Computed values

* Ir(C2H4)2Cp/O2/NH3 thermal ALD process for Ir on Ir(111), doses: 10 Pa for 2 s then 100 Pa for 10 s then 100 Pa for 10 s, with 5 s purges: a mean-field microkinetic model on r²SCAN+rVV10//rev-vdW-DF2 (worse than guessing on published processes) (remark: this model missed its lab check; the model has no sink for the precursor's carbon, so any that stays limits growth; self-limited growth) net per-cycle Ir growth at 300 °C 0.63 atoms/nm², net per-cycle Ir growth at 400 °C 2.1 atoms/nm²